Simulation summary

monoclinic GeP [C2/m, No. 12] by r2SCAN+D4 -> density 3.99 g/cm³; vs experiment: GeP (tetragonal high-pressure phase (distorted NaCl), quenched, I4mm): density 4.9 g/cm³ (X-ray density)
hexagonal Hf5Sn3 (10-11) surface [P63/mcm, No. 193] by DFT (r2SCAN) -> work function 3.75 eV
Tb6In2C [Fm-3m] by DFT (r2SCAN) -> spread of the superconducting gap over the Fermi surface in r2SCAN 38 %, coherence length without defects in r2SCAN 115 nm, London penetration depth without defects in r2SCAN 100 nm, product of λ and the phonons' mean square energy in r2SCAN 117 meV², logarithmic mean energy of the phonons that couple 11.0 meV
trigonal Cs2TcF6 [P-3m1, No. 164] by Boltzmann equation in r2SCAN -> share of the lattice thermal conductivity that is tunnelling between modes in r2SCAN at 300 K 17.25 %, mean width of the phonons, as a share of their frequency, in r2SCAN at 300 K 6.7 %
cubic Sc4Co7Ge6 [Im-3m, No. 229] by r2SCAN+rVV10 -> largest atomic moment 0.86 μB, magnetisation 0.00 T, size of the spin polarisation at Fermi level 0.00 %
orthorhombic Rb2O2 [Immm, No. 71] by DFT (r2SCAN) -> electronic permittivity by r2SCAN 2.59
tetragonal Sr4BiNTe [P4/nmm, No. 129], temperature: 600, bands: hse06, carriers: holes, doping: 19 by perturbation theory (r2SCAN) -> electronic permittivity, as AMSET was given it 7.0
orthorhombic ZrPdGe (112) surface [Pnma, No. 62] by DFT (r2SCAN) -> work function 4.30 eV
orthorhombic Sc6MgNi2 [Immm, No. 71] by r2SCAN, from the optical spectrum -> plasma energy of the free electrons 1.50 eV
KTbTe4 [P4/nbm] by hybrid DFT (HSE06) (remark: 4f levels left out) -> computed band gap 0.69 eV
tetragonal CuIn2AsS2 [I-4m2, No. 119] by DFT (r2SCAN) -> free path beyond which half of the heat is carried at 300 K by the Boltzmann equation in r2SCAN 113.7 nm, share of the heat-carrying phonons' scattering that is by four-phonon collisions at 300 K by the Boltzmann equation in r2SCAN 18.7 %
hexagonal Zr2Co12P7 [P-6, No. 174] by DFT (r2SCAN) -> density 7.66 g/cm³, energy above competing phases -7 meV/atom, cohesive energy 5.10 eV/atom, states at Fermi level 0.34 per eV per atom
tetragonal K2HgSnSe4 [I-42m, No. 121] by r2SCAN+rVV10 -> formation energy -0.88 eV per atom
CrN2 [P63/mmc], (0001) surface, no spin by DFT (r2SCAN) (remark: may be polar) -> surface energy 2.91 J/m²
Ta4SnC2 [Cmcm] by DFT (r2SCAN) -> density 13.98 g/cm³, energy above competing phases 268 meV/atom, cohesive energy 7.52 eV/atom, states at Fermi level 0.38 per eV per atom
tetragonal ZnInAlSe4 [I-4, No. 82] by hybrid DFT (HSE06) -> computed least direct gap 2.43 eV, computed band gap with spin-orbit coupling 2.29 eV